HSE06 predicts that Cs2ThBr4Cl2 (C2/m) has a calculated band gap of 5.38 eV.

r2SCAN predicts that CeTaN2S (P4mm) has a calculated band gap of 0.00 eV.

HSE06 predicts that SrYb(CN2)Cl2 (Cm) has a calculated band gap of 2.97 eV.

r2SCAN gives Y3MgIn2 (Cmmm) a calculated band gap of 0.00 eV.

r2SCAN gives VMoRuPt (Pmmm) a calculated band gap of 0.00 eV.

r2SCAN+rVV10 predicts that TlIrH2Cl8 (P-1) has a calculated band gap of 1.18 eV.

r2SCAN+rVV10 gives Fr4ZnP2 (R-3m) a calculated band gap of 0.63 eV.

HSE06 predicts that NaAcSe2 (I4_1/amd) has a calculated band gap of 3.05 eV.

HSE06 gives Cs2SrBr3Cl (Immm) a calculated band gap of 5.58 eV.

r2SCAN+rVV10 predicts that Na2SrUTe4 (I-4m2) has a calculated band gap of 0.54 eV.

HSE06 predicts that Yb4OCl6 (P6_3mc) has a calculated band gap of 3.02 eV.

HSE06 predicts that Ba3Ca3Cr2N8 (P212121) has a calculated band gap of 2.64 eV.